{"compound": "4H-SiC", "system": "Cl_C defect, 4H polytype, charge 0, spin 1/2, on the hexagonal site of C, about Cs symmetry, nucleus: C with 4 Si at 1.83 to 1.91 Å, 1.83 Å from the atom with the most spin, mean of 2 alike", "method": "DFT-HSE06", "smallest-magnitude principal component of the carbon-13 HFC tensor [MHz]": 22.9, "intermediate-magnitude principal value of the ¹³C hyperfine tensor [MHz]": 23.1, "largest-magnitude principal value of the ¹³C hyperfine tensor [MHz]": 30.4, "core polarisation term of the ¹³C isotropic HFCC [MHz]": -0.80}